At the r2SCAN+D3(BJ)-ATM level, Ba$_{2}$CuO$_{2}$F in R$\bar{3}$m ((0001) plane strained biaxially by +2%) shows a V/N of 21.2 Å3/atom.

According to r2SCAN+D4, CsRbAuCl in R3m has a V/N of 41.5 Å3/atom.